Computed values

When the perovskite phase of SmScO$_{3}$ (stress-free, space group Pnma) is calculated with PBEsol (remark: not checked against measurements), the lowest zone-center optical phonon (20-atom cell, no LO-TO splitting) is 85 cm-1 and the highest zone-center optical phonon (20-atom cell, no LO-TO splitting) is 659 cm-1.
When CrSi2-type niobium digermanide (r2SCAN structure) is calculated with HSE06 + Boltzmann transport with a constant mean free path (remark: the same calculation in r2SCAN missed its lab check), the apparent carrier density from the size of the mean Hall coefficient at 295 K is 2.58 ×10²² cm⁻³ and the Hall mobility at 295 K per nm of mean free path is 1.35 cm²/(V s).
We ran r2SCAN with semicore states on an O atom (bonded to 4 Zn at 1.86 to 2.05 Å) in indium zinc oxide (amorphous, 1 In per 5 Zn) (defect-free, quenched sample 2) (remark: such values missed their lab check; a learned potential made the glass) and found that its quadrupole coupling C_Q of ¹⁷O is -2.72 MHz.
When the aqueous oxidation of the Si-Si bond of SiF-Si under the dimer of a nine-atom cage cut from Si(100) and capped with H (a cluster model of silicon) by HO2⁻ (3 further explicit waters, etchant at 1 mol/L, multistep oxidation) is calculated with PBE0-D3(BJ)/SMD//B3LYP-D4 (remark: this method missed its lab check; the change with temperature is unreliable), the log10 of the Eyring rate per bond in s⁻¹ (80 °C, 1 mol/L of etchant) is 6.6.
We ran HSE06-D3(BJ)//r2SCAN+rVV10 on the reaction Mo(cht)(CO)2* + H2 → MoH(CO)2(cht·H)* on amorphous Si$_{3}$N$_{4}$ (4.3 NH$_{2}$/nm², 4.3 NH/nm²) after the reaction Mo(cht)(CO)$_{3}$ → Mo(cht)(CO)$_{2}$* + CO (1.16 nm² cell) (remark: not checked against measurements; a lower path may exist; its edge-sharing tetrahedra may be unusually reactive; one patch of a glass that a learned potential made; the slab has a lower form) and found that its activation barrier (from the adsorbed state) is 1.16 eV and its transition-state energy (relative to the separated reactants) is 1.07 eV.
We ran ωB97M-V//PBE0-D3(BJ) on the gas-phase reaction TiCp2Me2 + HF → TiCpMe2F + CpH (remark: not checked against measurements) and found that its reaction enthalpy at 298 K is -42.8 kJ/mol, its Gibbs energy of reaction at 298 K and 1 bar is -62 kJ/mol, its Gibbs energy of reaction at 500 K and 1 bar is -75 kJ/mol and its Gibbs energy of reaction at 700 K and 1 bar is -87 kJ/mol.
When initially bare (110)-oriented rutile SnO$_{2}$ after replacement of 3.1 × 10¹⁴ O atoms/cm² with 2 Cl per atom removed (1.29 nm² cell) is calculated with HSE06//r2SCAN+rVV10 (remark: sensitive to the slab's thickness), the shift of the vacuum level from the unmodified surface (against the potential deep in the slab) is 0.37 eV.
When an O atom (bonded to 2 In and 1 Ga; 3.16 Å from the defect) at an O vacancy (charge 0; the missing O was bonded to 1 In, 1 Ga and 1 Zn; nearest metals Ga at 1.5 Å, In at 1.9 Å, Zn at 2.2 Å, Ga at 3.3 Å and Ga at 3.4 Å) in underdense amorphous InGaZnO$_{4}$ of density 4.75 g/cm³ is calculated with r²SCAN (remark: not checked against measurements; a learned potential made the glass; with the core hole its sign may differ), the initial-state O 1s binding-energy shift (relative to its element's mean in the defect-free film) is -0.49 eV and the initial-state O 1s binding-energy shift (relative to the same atom without the defect) is -0.07 eV.